First-principles data

With HSE06 without dispersion (on r²SCAN+U+rVV10's structures), we obtain for Co$_{6}$Ta$_{2}$Mo$_{2}$O$_{17}$ (#155) (scheme: MBD-FI, parts: layers) an exfoliation energy (HSE06, no vdW correction) of -0.2 meV Å⁻².
With HSE06 without dispersion (on r²SCAN+D4's structures), we obtain for Te$_{2}$SO$_{7}$ (#31) (scheme: MBD, parts: layers) an exfoliation energy (HSE06, no vdW correction) of 22.5 meV Å⁻².
With HSE06 without dispersion (on r²SCAN+rVV10's structures), we obtain for AlO(OH) (Cmc21) (scheme: MBD-FI, parts: layers) an exfoliation energy (HSE06, no vdW correction) of 32.8 meV Å⁻².
With HSE06 without dispersion (on r²SCAN+rVV10's structures), we obtain for Co20TaSe42 (R-3) (scheme: MBD-FI, parts: layers) an exfoliation energy (HSE06, no vdW correction) of 4.8 meV Å⁻².